Calculated properties

When the (10-10) surface plane of ordered Sc0.5In0.5N (R-3m) (4.7 Å thick) is calculated with DFT-PBE, the work function is 3.30 eV. We ran DFT-PBEsol on the (100) surface plane of Ge2Si3Sn (Imm2) (H-capped slab of thickness 6.0 Å) and found that its electron affinity is 3.50 eV.